First-principles data

rev-vdW-DF2 run on CH₃CHCH₂N(CH₃)CH₃(ads) on NiSi(111) with Ni/Si termination finished: shortest C-Si distance (adsorbate C, surface Si) = 1.93 Å, shortest N-Ni distance (adsorbate N, surface Ni) = 2.22 Å, largest C-C bond length inside the adsorbate = 1.53 Å, largest C-N bond length inside the adsorbate = 1.49 Å